Compound, Space group, experiment, Functional, Formation enthalpy [eV atom⁻¹]
layered perovskite LiLaNb2O7, I-4m2, -, r2SCAN, -3.1
intermetallic ZrTi2Ru, P4/mmm, -, r2SCAN, -0.4
Cs4AsI, P21/m, -, r2SCAN+rVV10, -0.9
Mn2(SO4)3, R3, Mn2(SO4)3 (phase not stated): formation enthalpy -666.9 kcal/mol (298 K), r2SCAN+rVV10, -1.6